At the RPBE level, an ordered alloy with Al on 1 of 6 Ga sites in GaN (P63mc) (wurtzite structure, neutral Ga5AlN6 cell of symmetry P31m, in tension along [0001], other stresses relaxed) (remark: not checked against measurements; earlier instabilities weren't tested) shows an ideal tensile strength (first maximum of the true stress) of 27.5 GPa, an engineering strain corresponding to the ideal tensile strength of 12.5 % and a Δσ_ideal/σ_ideal(pure host) of 5.2 %.
At the r2SCAN-D4/SMD//B3LYP-D4 level, HF(aq) + Y(OH)2(OSi(OH)3)(H2O)(aq) → Si(OH)4(aq) + YF(OH)2(H2O)(aq) (undissociated species, c = 1 mol/L, pure H2O as implicit solvent only) (remark: checked against only a few measurements; the continuum hydrates HF too weakly) shows a ΔrG(25 °C) of -46.4 kJ mol⁻¹.
According to r2SCAN+rVV10, the reaction Si-CH3 + HF → Si-F + CH4 of one molecule with one Si-CH3 bond in organosilicate glass (SiCOH) with one methyl group to each Si (modelled as Si22C22O33H66) (at one 1.86 Å bond picked for a low transition state, with the attacked Si bonded to 2 O and 2 C, and the leaving C to 3 H and 1 Si at angles of 110°, 111° and 112° to the bond, with the molecule beside it, before it reacts) (remark: the glass is a bond-switching model) has a net Bader charge of the silicon atom under attack of 3.04 e, a leaving C Bader charge of -0.75 e, an AIM charge on the fluorine atom from the reactant molecule of -0.81 e and a partial charge (Bader) on the transferred H of 0.76 e.
At the rev-vdW-DF2 level, WI2_ads → WI_ads + I_ads on silicon-terminated tetragonal WSi2(112) shows a dTS(W-I), breaking bond of 3.18 angstrom, a modulus of the imaginary harmonic frequency of the transition structure on a rigid slab of 13 1/cm, a Bader charge on the adsorbate in the transition state (net) of -0.35 e and a ΔE_ZPE‡ for the forward reaction of -0.01 eV.
According to B2GP-PLYP-D3(BJ)//ωB97X-D3(BJ), the gas-phase dissociative ionization e⁻ + Sn(SH)3 → Sn(SH)2 + SH⁺ + 2 e⁻ (remark: not checked against measurements) has a thermochemical threshold Eth(0 K) of 11.48 eV.
At the r2SCAN with spin–orbit coupling level, Pt2Al3 (P-3m1) (remark: not checked against measurements) shows an electron-phonon coupling constant λ of 0.177, a λtr (∥ a) of 0.177, a transport EPC constant λtr (c axis) of 0.167 and a logarithmically averaged phonon energy ħω_log of 20.5 meV.
At the ωB97M-V//ωB97X-D3(BJ) level, dissociative electron capture by gaseous Ni(CO)2(OH2) to form the Ni(CO)(OH2)⁻ anion and neutral CO (remark: not checked against measurements) shows a thermochemical threshold Eth(0 K) of 0.96 eV.
At the ωB97X-D3(BJ) level, gaseous W(CO)4(PH3)⁺ (doublet, cation of: tetracarbonyl(phosphine)tungsten) shows a highest integrated spin density on one carbonyl ligand (Hirshfeld partitioning) of 0.15 and a Hirshfeld spin population summed over the atoms of the phosphine ligand of 0.04.
At the HISS level, Te on O's site in monoclinic ZrO2 (P21/c) (on the O site with 3 Zr neighbours at a mean 2.09 Å, net spin 1 μB at charge +3 and 0 μB at charge +2, in a metastable form at charge +3) (remark: it has rearranged away from the named sites; one charge is never the lowest (negative U); such values missed their lab check) shows a luminescence band width at 0 K for capture of an electron by the defect with charge +3 of 0.55 eV.
At the r2SCAN+rVV10//rev-vdW-DF2 level, dissociation of adsorbed CH3NCH2 into CH3NCH* and H* on Si-terminated Mo3Si(110) (remark: not checked against measurements) shows a reaction energy with each species adsorbed separately of 0.35 eV.
According to ωB97X-D3(BJ), gaseous HCHO has a permanent dipole moment of 2.44 D.
According to PBE0-D3(BJ)//ωB97X-D3(BJ), the gas-phase dissociative electron attachment e⁻ + CoCl2(NCMe) → CoCl2⁻ + MeCN (NCMe: acetonitrile) (remark: not checked against measurements) has a thermochemical threshold Eth(0 K) of -1.51 eV.